Simulation summary

compound & space group & case & theory & relative coherence contribution to the lattice thermal conductivity at room temperature (BTE, r2SCAN+U, mass of one element modified) [%] & relative contribution of four-phonon processes to the scattering of heat-carrying modes at room temperature, from the r²SCAN+U Boltzmann transport equation with the atomic mass of one element modified [%] & phonon mean free path at 50% cumulative lattice thermal conductivity at room temperature (BTE, r2SCAN+U, one element's mass changed) [nm] & r²SCAN+U phonon BTE thermal conductivity in the a direction at room temperature with a modified mass for one atomic species [W m⁻¹ K⁻¹] & κ_lat,b(300 K) from r²SCAN+U BTE calculations with the mass of one atomic species changed [W m⁻¹ K⁻¹] & phonon thermal conductivity in the c direction at room temperature from the BTE with r2SCAN+U force constants and an artificial mass for one element [W m⁻¹ K⁻¹] \\
\hline
CaCu2O4 & I41/a & temperature: 300, mass of: Ca, mass: 200.6 & Boltzmann equation in r²SCAN+U, with Ca's mass set to 200.6 & 2.48 & 4.2 & 133.1 & 10.06 & 10.06 & 11.97 \\
karrooite (MgTi2O5) & Cmcm, no. 63 & temperature: 300, mass of: Mg, mass: 58.9 & Boltzmann equation in r²SCAN+U, with Mg's mass set to 58.9 & 6.86 & 6.8 & 59.7 & 10.21 & 8.97 & 9.60 \\
ceria (CeO2) & Fm-3m & temperature: 300, mass of: O, mass: 4.0 & Boltzmann equation in r²SCAN+U, with O's mass set to 4 & 2.78 & 5.1 & 24.1 & 25.63 & 25.63 & 25.63 \\